Simulation summary

optB88-vdW predicts that a Ta-on-Sc substitution (Ta_Sc) in Sc2Si3 (space group No. 43) (site fraction 1/12) has a density of electronic states g(E) within roughly 0.4 eV on either side of the Fermi level of 0.398 states/eV per atom.
optB86b-vdW+SOC gives the (110) surface plane of IrCo2Ni2Al5 (space group No. 99) (film thickness 4.1 Å) (remark: doubtful) a density of electronic states g(E) within roughly 0.2 eV on either side of the Fermi level of 0.914 states/eV per atom.
r2SCAN meta-GGA gives a Ga-on-Zn substitution (Ga_Zn) in Rh2NiZn4 (space group No. 139) (site fraction 1/16) a substitutional energy of -0.61 eV.
HSE06 hybrid DFT predicts that BaHBr2 (space group Pm) has a calculated bandgap energy of 5.82 eV.
r2SCAN+SOC gives a neutral Y interstitial (Y_i) in Y3RhSi3 (space group No. 2) (28-atom simulation cell) a density of electronic states g(E) within roughly 0.4 eV on either side of the Fermi level of 0.488 states/eV per atom.
DFT (PBEsol) predicts that Nb4CrN5 (space group No. 87) has a ΔE_f of -1.05 eV atom⁻¹.
DFT-LDA gives a neutral vacancy on the Se sublattice (V_Se) (site 1 of 2) in InGa3Te2Se2 (space group No. 160) (32-atom supercell, referenced to the pure elements) (remark: doubtful: it includes the strain energy of another functional's geometry) an E_form of 2.34 eV.
DFT (PBEsol) predicts that BaCaPb2Sn4O12 (space group P4/mmm) has an average volume per atom of 13.5 Å³/atom.
r2SCAN meta-GGA gives namansilite (NaMnSi2O6) a shortest nearest-neighbor distance of 1.605 angstrom.
r2SCANh gives a neutral vacancy on the Cd sublattice (V_Cd) in LiCd2GaS4 (space group No. 121) (32-atom simulation cell) a calculated largest gap near E_F of 2.319 eV, a calculated electronic gap between occupied and empty levels of 0.000 eV, a net spin magnetic moment per cell of 2 μB and a highest spin moment of any atom of 0.288 μB.
SOGGA gives a Ca-on-Sr substitution (Ca_Sr) in SrBi2O4 (space group No. 12) (site fraction 1/4) (remark: doubtful: it includes the strain energy of another functional's geometry) a substitutional energy of 0.07 eV.
DFT-LDA gives Sn2S3Te (space group No. 26) a calculated bandgap energy of 0.00 eV.
HSE03 predicts that Ti15PtC10 (space group No. 160) has a density of electronic states g(E) within roughly 0.4 eV on either side of the Fermi level of 0.431 states/eV per atom.
HSEsol+SOC predicts that a Pb-on-Ta substitution (Pb_Ta) in D022 TaAl3 (site fraction 1/9) has a density of electronic states g(E) within roughly 0.4 eV on either side of the Fermi level of 0.218 states/eV per atom.
MACE-MPA-0 (machine-learned potential) predicts that HfZrCoSi2 (space group No. 12) has a K_0 of 156 GPa.
PBEsol+DMFT gives Fe2Co3Ni4 (space group No. 12) a largest screened d-shell local moment in the paramagnetic phase of 2.298 μB and a maximum short-time (τ = 0) d-shell moment of 2.624 μB.
vdW-DF-cx predicts that a neutral Sn-on-Pb antisite (site 1 of 2) in Pb3SnS4 (space group Pmn21) (32-atom cell) has a calculated largest gap near E_F of 0.722 eV and a calculated electronic gap between occupied and empty levels of 0.722 eV.
DFT (PBEsol) gives a (0001)-oriented film of Mg4PdZn2 (thickness ≈ 7 Å, indices referred to the ordered cell, Li substituted for the outermost Mg) an electron work function of 3.11 eV.
DFT (PBEsol) gives the (100) surface of BaCaSb (space group P4/nmm) (12.3 Å film) an electron work function of 2.70 eV.
r2SCAN meta-GGA predicts that Pd2AgGa (space group No. 123) has a calculated bandgap energy of 0.00 eV.
r2SCAN meta-GGA predicts that a (110)-oriented film of MoRu2Al (t ≈ 8 Å, outermost Ru atoms replaced with Co) has a calculated bandgap energy of 0.00 eV.
OFR2 predicts that RuIr2Co2 (space group No. 164) (remark: doubtful: it includes the strain energy of another functional's geometry) has a ΔE_f of 0.04 eV atom⁻¹.
SOGGA11 predicts that Cl substituting for S (site 2 of 3) in InPS3Se (space group P1) (1 in 18) has a calculated electronic gap between occupied and empty levels of 0.479 eV.
SevenNet-l3i5 (machine-learned potential) predicts that a Br-on-I substitution (Br_I) in a sheet of CaTlTeI (site fraction 1/9) has a substitutional energy of -0.55 eV.